{"compound": "Au12Zn3Cu", "space_group": "Im-3m", "method": "PET-OMat-S (machine-learned potential)", "volume per atom [A^3/atom]": 17.0}
{"compound": "In3AlP2As2", "space_group": "P3m1", "system": "Al_i× defect, 32-atom cell, chemical potentials of the pure elements", "method": "r²SCAN", "formation energy [eV]": 2.57}
{"compound": "CrIrCo2", "space_group": "Cmcm", "method": "r²SCAN", "remark": "doubtful", "magnetic moment [μB/atom]": 0.25}
{"compound": "ZrPtZnIn (110) surface", "space_group": "F-43m", "system": "9.3 Å thick film", "method": "PBEsol", "E_surf [J/m^2]": 1.17}
{"compound": "GeSi6C", "space_group": "R3m", "system": "(11-20) surface, 3.7 Å film", "method": "LDA", "E_vac − E_CBM [eV]": 4.62}
{"compound": "NaPoSe2 (101) surface", "space_group": "I41/amd", "system": "10.7 Å thick film", "method": "PBEsol", "work function Φ [eV]": 3.90}
{"compound": "In2SeS", "space_group": "P1", "method": "HSE06+D3", "remark": "doubtful: it relaxed to a cell whose proportions differ from the given one's by over 8%", "volume per atom [A^3/atom]": 26.8}
{"compound": "KNa2CrO4 (100) surface", "space_group": "I-42m", "system": "11.5 Å thick film", "method": "r²SCAN", "E_vac − E_CBM [eV]": 3.79}